At the GFN1-xTB (tight binding) level, MoTi3S8 [P-6m2] (under uniaxial strain of +2.4% in the [11-20] direction, other dimensions fixed) shows a density of electronic states g(E) within roughly 0.4 eV on either side of the Fermi level of 0.583 states/eV per atom, a total energy per atom referenced to zero strain of 4.184 meV/atom and a tension-positive uniaxial stress of 2.917 GPa.
At the DFT (PBEsol) level, fluorite-type CoSi2 [Fm-3m] shows a bulk modulus K of 195 GPa. Experimentally, CoSi2 (Fm-3m) has a bulk modulus of 158 GPa (298 K, 660 Å film on Si(100), from fitted C11 and C12, Brillouin scattering).
At the r2SCAN+rVV10 level, Pb3Zr2TiO9 [Amm2] (-1.5% biaxial strain in the (100) plane) (remark: doubtful) shows an electron effective mass m* of 1.69 m₀.
At the PW91 level, Na4CaCS [P-6m2] (remark: doubtful) shows a density of electronic states g(E) within roughly 0.2 eV on either side of the Fermi level of 0.120 states/eV per atom.
At the DFT (PBEsol) level, CuK5Se3 [P-62m] (biaxial ε∥ = -1.5%, (0001) plane) shows an out-of-plane strain normal to (0001) of 0.097 %.
At the DFT (PBEsol) level, ZrHfAl4C5 [R3m] (biaxial ε∥ = -3%, (0001) plane) shows an out-of-plane strain normal to (0001) of 1.394 %.
At the HSE06@PBE level, Zn6Cd2SeS5Te2 [Cmm2] shows a computed smallest direct gap of 1.679 eV.
At the DFT (PBEsol) level, an isolated sheet of GeTe (-0.5% in-plane biaxial strain) shows an avg. NN distance rNN of 2.697 Å, a geometric thickness (center to center of the outermost atoms) of 3.053 Å, a shortest Te–neighbor distance in the first coordination shell of 2.697 Å and a longest Te–X distance (X = first-shell neighbor) of 3.073 Å.
At the r2SCAN meta-GGA level, B-Ta2O5 [C2/c] (at 6 GPa) shows an electron effective mass m* of 1.53 m₀.
At the rev-vdW-DF2 level, In3Ga2AlP6 [P3m1] (-2.4% biaxial strain in the (0001) plane) shows a computed smallest direct gap of 0.773 eV.
At the DFT-LDA level, alpha-PbO2-type SnO2 [Pbcn] (remark: doubtful: it includes the strain energy of another functional's geometry) shows a ΔHf of -1.94 eV/atom. Experimentally, SnO2 (tetragonal, P42/mnm) has a formation enthalpy of -577.6 kJ/mol (298.15 K).
According to DFT (PBE), AlTi [I41/amd] has a density of electronic states g(E) within roughly 0.2 eV on either side of the Fermi level of 0.556 states/eV per atom, a Fermi-surface average of vF of 3.049 10⁵ m/s, a direction-averaged Drude plasma frequency of 2.731 eV, an in-plane Drude plasma frequency of 2.584 eV, a c-axis Drude plasma frequency of 3.003 eV and a direction-averaged resistivity scaling figure of merit (ρ0λ) of 23.18 10⁻¹⁶ Ω m².